With r2SCAN, we obtain for tetragonal Cl2 K1 Tl1 (P4/mmm, #123) a crystal density of 4.04 g/cm3, an E_compound − E_competing phases of 2 meV per atom and a cohesive energy (E_coh) of 3.09 eV atom⁻¹.

Calculations on monoclinic As2 Be1 (C2/c, #15) with r2SCAN+rVV10 yield a magnetization M of 0.00 μB/atom.